Simulation summary

| Formula | Symmetry | Method | Lowest optical phonon at the zone centre (negative if imaginary) [cm⁻¹] |
|---|---|---|---|
| CaRuFeP₂ | #119 | MACE-MPA-0 (machine-learned potential) | 146.9 |
| Cs₂AuSb | #63 | PET-OMat-S (machine-learned potential) | 31.39 |
| Fe₂AuPdNi₄ | #123 | SevenNet-0 (machine-learned potential) | 65.28 |
| Nb₂PtNi | #11 | PET-OMat-S (machine-learned potential) | 94.71 |